With r2SCAN meta-GGA, we obtain for LaTl2In in P4/mmm, #123 a ρ_calc of 9.71 g/cc, an E_hull (compound itself excluded from the hull) of 9 meV atom⁻¹ and a density of states at the Fermi level of 0.52 per eV per atom.
With r2SCAN meta-GGA, we obtain for CaC4O4 in I41/amd a ρ_calc of 2.08 g/cc, an E_hull (compound itself excluded from the hull) of 352 meV atom⁻¹ and a cohesive energy per atom of 6.11 eV per atom.
With r2SCAN meta-GGA, we obtain for Fe3InSi2 in P6/mmm, #191 a ρ_calc of 6.48 g/cc, an E_hull (compound itself excluded from the hull) of 114 meV atom⁻¹, a cohesive energy per atom of 4.38 eV per atom and a density of states at the Fermi level of 0.29 per eV per atom.
Calculations on TaV2W2Si10 in I4/mmm, #139 with r2SCAN meta-GGA yield a ρ_calc of 7.76 g/cc, an E_hull (compound itself excluded from the hull) of 46 meV atom⁻¹, a cohesive energy per atom of 5.68 eV per atom and a density of states at the Fermi level of 0.25 per eV per atom.
With r2SCAN meta-GGA, we obtain for CsTe4 in P21/c, #14 a ρ_calc of 5.03 g/cc, an E_hull (compound itself excluded from the hull) of -1 meV atom⁻¹ and a cohesive energy per atom of 2.44 eV per atom.
With r2SCAN+rVV10, we obtain for Sr14Nb6O29 in P1, #1 a ρ_calc of 4.95 g/cc, an E_hull (compound itself excluded from the hull) of 60 meV atom⁻¹ and a cohesive energy per atom of 6.23 eV per atom.
With r2SCAN+rVV10, we obtain for Rb3ErO3 in C2/m a ρ_calc of 4.87 g/cc and an E_hull (compound itself excluded from the hull) of 71 meV atom⁻¹.
With r2SCAN+rVV10, we obtain for Ni3TeSe in R3 a ρ_calc of 7.99 g/cc, an E_hull (compound itself excluded from the hull) of 3 meV atom⁻¹, a cohesive energy per atom of 4.22 eV per atom and a density of states at the Fermi level of 0.40 per eV per atom.
With r2SCAN meta-GGA, we obtain for MnIr2 in Cm, #8 a ρ_calc of 17.36 g/cc, an E_hull (compound itself excluded from the hull) of 46 meV atom⁻¹, a cohesive energy per atom of 6.10 eV per atom and a density of states at the Fermi level of 0.64 per eV per atom.
Calculations on calcium tellurite in P21, #4 with r2SCAN+rVV10 yield a ρ_calc of 4.33 g/cc, an E_hull (compound itself excluded from the hull) of 21 meV atom⁻¹ and a cohesive energy per atom of 4.82 eV per atom.
Calculations on Li2Mn3Si2O8 in P1, #1 with r2SCAN+U yield a ρ_calc of 3.24 g/cc and an E_hull (compound itself excluded from the hull) of 52 meV atom⁻¹.
With r2SCAN meta-GGA, we obtain for InSiO3 in P-31m, #162 a ρ_calc of 4.69 g/cc, an E_hull (compound itself excluded from the hull) of 303 meV atom⁻¹ and a cohesive energy per atom of 5.26 eV per atom.
Calculations on AgCuCdSiTe4 in I-4, #82 with r2SCAN meta-GGA yield a ρ_calc of 5.74 g/cc, an E_hull (compound itself excluded from the hull) of 5 meV atom⁻¹ and a cohesive energy per atom of 2.93 eV per atom.
With optB86b-vdW, we obtain for Ti3Si2 in P4/mbm, #127 a ρ_calc of 4.40 g/cc, an E_hull (compound itself excluded from the hull) of 14 meV atom⁻¹ and a density of states at the Fermi level of 0.87 per eV per atom.
With r2SCAN meta-GGA, we obtain for PrPtSb in P63mc a ρ_calc of 10.22 g/cc, an E_hull (compound itself excluded from the hull) of 16 meV atom⁻¹ and a density of states at the Fermi level of 0.25 per eV per atom.
Calculations on CoSn2 in I4/mcm with r2SCAN+rVV10 yield a ρ_calc of 9.14 g/cc, an E_hull (compound itself excluded from the hull) of 65 meV atom⁻¹, a cohesive energy per atom of 3.87 eV per atom and a density of states at the Fermi level of 0.29 per eV per atom.
With r2SCAN+rVV10, we obtain for La2SiO2 in I4/mmm, #139 a ρ_calc of 5.08 g/cc, an E_hull (compound itself excluded from the hull) of 238 meV atom⁻¹ and a cohesive energy per atom of 6.31 eV per atom.
Calculations on RbBSe3 in P21/c, #14 with r2SCAN meta-GGA yield a ρ_calc of 3.99 g/cc, an E_hull (compound itself excluded from the hull) of -1 meV atom⁻¹ and a cohesive energy per atom of 3.57 eV per atom.
With DFT (PBEsol), we obtain for Sr2Au3Bi in P21/m, #11 a ρ_calc of 10.57 g/cc, an E_hull (compound itself excluded from the hull) of 30 meV atom⁻¹ and a density of states at the Fermi level of 0.48 per eV per atom.
With r2SCAN meta-GGA, we obtain for Dy2Fe14Al3 in R-3m a ρ_calc of 7.37 g/cc, an E_hull (compound itself excluded from the hull) of 86 meV atom⁻¹ and a density of states at the Fermi level of 0.85 per eV per atom.
As measured, NiAs2 (Pnnm) has a density of 7.1 g/cm³ (rammelsbergite). With r2SCAN meta-GGA, we obtain for rammelsbergite (NiAs2) in Pnnm a ρ_calc of 7.10 g/cc, an E_hull (compound itself excluded from the hull) of -55 meV atom⁻¹, a cohesive energy per atom of 3.74 eV per atom and a density of states at the Fermi level of 0.39 per eV per atom.
When Cu2GeS3 (Cc) is measured, the density is 4.36 g/cm³. With r2SCAN meta-GGA, we obtain for monoclinic Cu2GeS3 in Cc a ρ_calc of 4.48 g/cc, an E_hull (compound itself excluded from the hull) of 9 meV atom⁻¹ and a cohesive energy per atom of 3.83 eV per atom.
When NbSi2 (P6222) is measured, the density is 5.7 g/cm³ (hexagonal, 298 K). With r2SCAN meta-GGA, we obtain for C40 niobium disilicide a ρ_calc of 5.67 g/cc, a cohesive energy per atom of 5.79 eV per atom and a density of states at the Fermi level of 0.34 per eV per atom.
Calculations on Sc3MgCu4 in R-3m, #166 with r2SCAN meta-GGA yield a ρ_calc of 5.19 g/cc, an E_hull (compound itself excluded from the hull) of 8 meV atom⁻¹, a cohesive energy per atom of 3.90 eV per atom and a density of states at the Fermi level of 0.53 per eV per atom.